crystal & symmetry & functional & result & experimental value \\
\hline
AgTa2Sb3 & P-4m2 & GGA-PBEsol & density 11.36 g/cm³; mean distance to the nearest neighbour 2.826 Å; lattice constant a 3.830 Å; lattice constant c 8.322 Å; mean distance from the Ta site to its 9 nearest neighbours 2.904 Å & - \\
CrCoCl3Br3 & R3 & rev-vdW-DF2 & density 4.133 g/cm³; mean distance to the nearest neighbour 2.327 Å; lattice constant a 6.037 Å; lattice constant c 17.45 Å; mean distance from the Co site to its 6 nearest neighbours 2.332 Å & - \\
GeTi3O8 & R3m & GGA-PBEsol & density 2.035 g/cm³; mean distance to the nearest neighbour 1.776 Å; lattice constant a 5.828 Å; lattice constant c 28.65 Å; mean distance from the Ti site to its 4 nearest neighbours 1.801 Å & - \\
Hf4Al2CO & P-3m1 & GGA-PBEsol & density 10.50 g/cm³; mean distance to the nearest neighbour 2.409 Å; lattice constant a 3.191 Å; lattice constant c 14.28 Å; mean distance from the Hf site to its 3 nearest neighbours 2.248 Å & - \\
ZrOS (zirconium oxide sulfide) & F-43m & GGA-PBE & density 4.812 g/cm³; mean distance to the nearest neighbour 2.499 Å; lattice constant a 5.771 Å; mean distance from the Zr site to its 8 nearest neighbours 2.499 Å & ZrOS (phase not stated): density 4.87 g/cm³ \\
InB2N3 & Amm2 & rev-vdW-DF2 & density 4.579 g/cm³; mean distance to the nearest neighbour 1.535 Å; lattice constant a 6.098 Å; lattice constant b 2.735 Å; lattice constant c 15.52 Å; mean distance from the In site to its 3 nearest neighbours 2.023 Å & - \\
Ba2SnTiO6 & P4/mmm & GGA-PBE & density 6.462 g/cm³; mean distance to the nearest neighbour 2.194 Å; lattice constant a 5.792 Å; lattice constant c 4.115 Å; mean distance from the Ba site to its 12 nearest neighbours 2.901 Å & - \\
Zn2SSe & R-3m & r²SCAN & density 5.739 g/cm³; mean distance to the nearest neighbour 2.578 Å; lattice constant a 3.667 Å; lattice constant c 18.02 Å; mean distance from the Zn site to its 6 nearest neighbours 2.596 Å & - \\